First-principles data

| compound | symmetry | case | functional | remark | EA [eV] |
|---|---|---|---|---|---|
| strontium selenite(001) slab | P2$_1$/m, no. 11 | 12.5 Å film | r2SCAN | - | 1.7 |
| Rb2BaSn2Se4 | C2/m | (010) surface, 8.5 Å film | PBEsol | - | 2.5 |
| trirutile-type nickel tantalate(001) slab | - | 18.0 Å film | EV93 | - | 5.3 |
| Fe5O8 | C2/m | (110) surface, 4.8 Å film | HISS | doubtful: this k-mesh is coarse for a metal | 5.1 |
| Sn$_4$GeTe$_5$(100) slab | I4, no. 79 | 14.7 Å film | PBEsol | - | 3.9 |
| BeZnS2 | Pmn21 | (100) surface, 10.8 Å film | TASK | - | 2.2 |
| Pb$_2$SnSTe$_2$(11$\bar{2}$0) slab | P3m1, no. 156 | 6.6 Å film | r2SCAN | - | 3.9 |
| Mg$_3$SSe$_2$(100) slab | Immm, no. 71 | 3.8 Å film | HSEsol | - | 3.2 |
| SnGe$_2$(001) slab | Imma, no. 74 | 9.0 Å film, hydrogen-capped | HSEsol | doubtful: this k-mesh is coarse for a metal | 3.7 |
| KYTe$_2$(10$\bar{1}$0) slab | R$\bar{3}$m, no. 166 | 5.1 Å film | sX-LDA | - | 3.4 |
| CdZn$_2$STe$_2$(11$\bar{2}$0) slab | P3m1, no. 156 | 8.5 Å film | HSE12 | - | 3.4 |
| Mo5S7SeTe2 | - | sheet | rMS-RPBEl | doubtful | 4.0 |
| PdBiSe | P213 | (001) surface, 6.4 Å film | MGGAC | - | 4.5 |
| Cs$_2$ThCl$_6$(111) slab | Fm$\bar{3}$m, no. 225 | 18.5 Å film | HSEsol | - | 1.5 |
| NaLiNb$_2$Se$_4$(10$\bar{1}$0) slab | P$\bar{3}$m1, no. 164 | 6.1 Å film | r2SCAN | - | 4.3 |
| MgCuAs | - | (11$\bar{2}$0) slab, about 8 Å thick (on the ordered crystal's own axes), with Hg for the outermost Mg | PBEsol | - | 4.5 |